{"formula": "In₂BaTe₄", "case": "sheet, in the unit cell of BaBi₂Te₄", "xc": "r2SCAN", "conduction-band effective mass [m0]": 0.33}
{"formula": "Ag₄NaSb₂", "sg": "R3̄m", "case": "+1.5% strain applied along the [11̄00] axis", "xc": "PBEsol", "unit-cell parameter a [Å]": 4.677, "c-axis length [Å]": 24.62, "mass density [g/cm^3]": 7.556, "mean NN distance [Å]": 2.857, "distance from silver to the closest atom in its first coordination shell [Å]": 2.769, "longest Ag bond length in the first coordination shell [Å]": 3.515}
{"formula": "ReSTe", "sg": "P6̄m2", "xc": "SevenNet-0 (machine-learned potential)", "remark": "doubtful: it includes the strain energy of another functional's geometry", "formation enthalpy [eV per atom]": 0.0}
{"formula": "YLaO₃", "sg": "P3̄m1", "case": "(101̄0)-plane biaxial strain: +1%", "xc": "HSE06@PBE", "calculated minimum vertical band gap [eV]": 5.763}
{"formula": "cubic SnBaO₃", "case": "-0.5% strain applied along the [001] axis", "xc": "PBEsol", "conduction-band effective mass [m0]": 0.16, "experiment": "SnBaO3 (cubic perovskite, Pm-3m): electron mass 0.19 m_e (film, 1.6e+19 carriers per cm³, n-type, at or below this carrier density)"}
{"formula": "ordered Ba₀.₅Sr₀.₅ZrO₃", "sg": "P4/mmm", "case": "(001)-plane biaxial strain: +1%", "xc": "HSE06@PBE", "calculated band gap [eV]": 5.0}
{"formula": "TaHfSiGe", "sg": "Pmm2", "xc": "r²SCAN+rVV10", "remark": "doubtful: it includes the strain energy of another functional's geometry", "formation enthalpy [eV per atom]": -0.3}
{"formula": "Li2TaNbS6", "sg": "R-3", "case": "-1% uniaxial strain along [0001]", "xc": "SevenNet-0 (machine-learned potential)", "strain energy per atom [meV per atom]": 0.563, "tension-positive uniaxial stress [GPa]": -0.928}